First-principles data

Crystal, Case, Method, Distance between Ge and its nearest neighbor O in the -2 charge state [Å], off-center displacement of Ge (charge state -2) [Å]
antiferroelectric PbZrO3, germanium-for-zirconium substitution (Ge_Zr), DFT-HSE06, 1.95, 0.36